Computed values

With PBEsol, we obtain for Be6CdHgS8 (space group F-43m) an E_form of -0.85 eV atom⁻¹.